Calculated properties

crystal	system	theory	remark	log10 of the rate coefficient for molecular desorption in s⁻¹ at 150 °C
amorphous SiO2 with 4.1 OH/nm²	tetrakis(tert-butoxo)hafnium adsorbed on a full inhibitor layer of butylphosphonic acid (bound by BuPO3H2 + OH* → PC4H10O3* + H2O; 3.4 per nm²), less one molecule per cell,, 1.45 nm² cell	transition-state theory on r²SCAN+rVV10	not checked against measurements; one patch of a glass that a learned potential made; the slab has a lower form; with estimated vibrations	12.1
bare W(110)	tetrakis(dimethylamido)hafnium adsorbed on a full inhibitor layer of butylphosphonic acid (bound by BuPO3H2 → PC4H10O3* + ½ H2; 5.4 per nm²), 1.48 nm² cell	transition-state theory on rev-vdW-DF2//r²SCAN+rVV10	not checked against measurements; with estimated vibrations	12.8
clean Ru(0001) surface	methoxo(methyl)bis(methylcyclopentadienyl)hafnium adsorbed on a full inhibitor layer of butylphosphonic acid (bound by BuPO3H2 → PC4H10O3* + ½ H2; 5.7 per nm²), 1.57 nm² cell	transition-state theory on r²SCAN+rVV10	not checked against measurements; the reference layer relaxed to a lower form; with estimated vibrations	12.1